According to phonons at Γ and the response to a field (r2SCAN), Zn2VN3 (Cmc21) has a static permittivity, as AMSET was given it of 16.2 and a polar phonon's effective energy of 73 meV.